{"formula": "GaN:Zn (P6_3mc, N_Zn = 9.2×10²⁰ cm⁻³, substitutional on 2.08% of the Ga sublattice)", "case": "without spin-orbit coupling, periodic arrangement of neutral dopant atoms, undoped bulk r2SCAN cell dimensions", "xc": "DFT-r2SCAN", "remark": "not checked against measurements", "Fermi level below the valence band edge (undoped host with as many holes in rigid bands) [eV]": 0.133, "density of states at the Fermi level (undoped host with as many holes in rigid bands) [per eV per cm³]": 1.1e+22}
{"formula": "MoSe2 (2H polytype, P63/mmc) containing 6.7×10²⁰ P atoms per cm³ on 2.08% of its Se lattice sites", "case": "neutral dopants periodically arranged in the layered bulk, cell fixed to the undoped r2SCAN+rVV10 one, spin-orbit interaction omitted", "xc": "LAK on r2SCAN+rVV10 geometries", "remark": "not checked against measurements", "Fermi level below the valence band edge (undoped host with as many holes in rigid bands) [eV]": 0.292, "density of states at the Fermi level (undoped host with as many holes in rigid bands) [per eV per cm³]": 3.9e+21}
{"formula": "GaN:Mg (P6_3mc, N_Mg = 6.1×10²⁰ cm⁻³, substitutional on 1.39% of the Ga sublattice)", "case": "without spin-orbit coupling, periodic arrangement of neutral dopant atoms, undoped bulk r2SCAN cell dimensions", "xc": "DFT-r2SCAN", "remark": "not checked against measurements", "Fermi level below the valence band edge [eV]": 0.088, "Fermi level below the conduction band edge [eV]": 2.421}
{"formula": "SiGe:Al (F-43m, N_Al = 2.2×10²⁰ cm⁻³, 0.926% of Si sites)", "case": "periodically doped ordered alloy, neutral impurities, r2SCAN cell parameters from before doping, excluding SOC", "xc": "TASK on r2SCAN geometries", "remark": "not checked against measurements", "Fermi level below the valence band edge (undoped host with as many holes in rigid bands) [eV]": 0.153, "density of states at the Fermi level (undoped host with as many holes in rigid bands) [per eV per cm³]": 2.2e+21}